DFT results

According to MACE-MPA-0 (machine-learned potential), substitutional Rh on the Sr site (RhSr) in CuSr2O3 (Immm) (1 in 10) (remark: doubtful: the cells may differ in a second way, such as a distortion that only some of them made, so their differences needn't come from the stated change) has a ΔE_sub of 6.0 eV.
According to PBEsol, Sb substituting for Zr in a sheet of ZrNbSe4 (1 in 6) has a ΔE_sub of 3.8 eV.
At the HSE06 level, substitutional Pt on the Ni site (PtNi) in BiNiZr (F-43m) (1 in 8) shows a ΔE_sub of -0.7 eV.
At the r²SCAN level, substitutional Co on the Ta site (CoTa) in Ta2Zn3O8 (C2/c) (1 in 4) shows a ΔE_sub of 8.9 eV.